Within harmonic transition-state theory on RPBE//rev-vdW-DF2, the reaction HCOOH* → HCO* + OH* on Ir(211) precovered with 1.6 (EtCp) per nm² (1.82 nm² cell) is found to have a log10 k_fwd (s⁻¹) at 200 °C of 3.5, a log10 k_fwd (s⁻¹) at 300 °C of 5.0, a log10 k_fwd (s⁻¹) at 400 °C of 6.1 and a log10(k_rev/s⁻¹) at 300 °C, per site at unit coverages of -1.7. The etch step *Ti + *OH + HBr(g) → *Ti-Br + H2O(g) (HBr turning OH into H2O, with its Br going to Ti; once the site has reacted with 1 HBr) on tetragonal SrTiO3(001) (clean, TiO2-terminated) (1.21 nm^2 surface supercell) was studied in r²SCAN+rVV10 (remark: not checked against measurements; a barrierless path may exist; a higher saddle may lie on the way; the reference surface relaxed to a lower form), where its effective barrier including desorption, defined as the largest rise from any state to a later state equals 0.81 eV. CoH(PF3)4* → Co(PF3)4* + H* on P-precovered Co/Si-terminated CoSi(100) (5.1 P/nm²) (cell cross-section 1.56 nm^2) was studied in harmonic transition-state theory on r²SCAN+rVV10//rev-vdW-DF2 (remark: the same calculation in rev-vdW-DF2 missed its lab check on clean surfaces' barriers; the surface itself rearranges; the slab's lower magnetic state isn't used), where its log10(k_rev/s⁻¹) at 300 °C, per site at unit coverages equals 8.6. Within HSE, Cd on Ga's site next to a vacancy of N in wurtzite GaN (P63mc) (charge +1, spin 1/2, about Cs symmetry, nucleus: Ga with 3 N at 1.89 Å, 3.24 Å from the atom with the most spin) (remark: this charge is never the stable one) is found to have a ⁶⁹Ga nuclear quadrupole coupling eQV_zz/h of 91.5 MHz, a quadrupole asymmetry parameter of 0.03, an atomic spin population (Voronoi partitioning) of 0.111 electrons, a local p-channel spin population (PAW-sphere projection) of 0.025 electrons and a d-orbital spin population in the atom's PAW sphere of 0.007 electrons. the ZrB2(0001)/w-Ga0.67Sc0.33N(0001)/ZrB2(0001) junction in short circuit with Zr termination of both electrodes (8 cation planes thick, ordered alloy with zigzag chains of the rarer cation, AlB2-type ZrB2 strained to fit the film, single domain) was studied in PBEsol with a finer k-mesh on r²SCAN+rVV10 geometries (remark: the same calculation in r2SCAN+rVV10 missed its lab check; an interface reacted; carriers spilled into the film in r2SCAN+rVV10, so barriers and fields reflect a pinned band edge, not the interface; includes any change in the interface's bonding), where its electron barrier with polarization pointing away from the electrode minus that with it pointing toward the electrode equals -1.60 eV. Within PBE0-D3(BJ)//ωB97X-D3(BJ), the reactant complex of the gas-phase ligand exchange Cu(acac)2 + AlI3 → Cu(acac)I + Al(acac)I2 (doublet; acac: acetylacetonate) (remark: not checked against measurements) is found to have an enthalpy relative to the separated reactants at 298 K of -153.0 kJ/mol. Within r²SCAN+rVV10//rev-vdW-DF2, O3 adsorbed on Ru(0001) precovered with 5.9 CH3 per nm² (1.02 nm² cell) (remark: the same calculation in rev-vdW-DF2 missed its lab check on clean surfaces; includes a transfer of charge that depends on the cell, and is probably overstated; an adsorbed state may be short-lived; only a state on top of the layer, and a chemisorbed one may have been missed; it may split as it lands) is found to have an adsorption energy, with more negative values meaning stronger binding of -1.03 eV. the gas-to-solid reaction forming one TiSi2(s) from TiI4(g) and 6 SiH2Cl2(g), with 4 SiHCl3(g), 2 H2(g) and 4 HI(g) as by-products was studied in optB88-vdW//rev-vdW-DF2 (remark: this method missed its lab check, putting depositions too far uphill), where its ΔE_el for the reaction equals 2.94 eV, its free energy change of the reaction at 200 °C, 1 bar of each gas equals 1.30 eV, its free energy change of the reaction at 300 °C, 1 bar of each gas equals 1.02 eV and its free energy change of the reaction at 400 °C, 1 bar of each gas equals 0.72 eV. Within RPBE//rev-vdW-DF2, the elementary step CHC* → CH* + C* on RuAl(110) with mixed Al/Ru termination (remark: not checked against measurements) is found to have a surface reaction energy ΔE, each adsorbate in its own cell of -0.44 eV. Within ωB97X-D3(BJ), the product adduct in the gas-phase ligand-exchange reaction of WBr5 with Al(C2H5)3 to give W(C2H5)Br4 and Al(C2H5)2Br (total electron spin 1/2) is found to have a W–Br distance (bond broken in the reaction) of 2.68 angstrom, a W-Br Mayer bond order (bond broken by the reaction) of 0.57, an Al–C distance (bond broken in the reaction) of 3.60 angstrom, an Al-C Mayer bond order (bond broken by the reaction) of 0.00, a distance between the W and C atoms that become bonded in the reaction of 2.11 angstrom and a bond order (Mayer) of the W–C bond formed on going from reactants to products of 1.14. Within DD-RSH-CAM, Ag on Mg's site in MgZnSe2 (P-4m2) (an ordered alloy) (remark: less sure for a partly filled d or f shell; a lower state may be missing; this method missed its lab check) is found to have a charge-state transition level (+/0) referenced to the VBM of 0.47 eV, a charge-state transition level (+/0) under the CBM of 3.28 eV, a charge-state transition level (0/−) referenced to the VBM of 1.02 eV and a charge-state transition level (0/−) under the CBM of 2.73 eV. Within ωB97X-D3(BJ), the transition state of the gas-phase ligand exchange Co(EtCp)2 + AlH3 → CoH(EtCp) + AlH2(EtCp) (multiplicity 2, step 2 of 2) is found to have a distance between the Al and C atoms that become bonded in the reaction of 2.04 angstrom and a bond order (Mayer) of the Al–C bond formed on going from reactants to products of 0.95.